Calculated properties

orthorhombic Zn2Hg2SSeTe2 (space group #42) by AM05 => ΔE_mix vs. I-42m Hg4SSeTe2 and I-42m Zn4SSeTe2 14.53 meV atom⁻¹
monoclinic Zn3HgSSeTe2 (space group #8) by MS2 (remark: doubtful: it includes the strain energy of another functional's geometry) => ΔE_mix vs. I-42m Hg4SSeTe2 and I-42m Zn4SSeTe2 4.785 meV atom⁻¹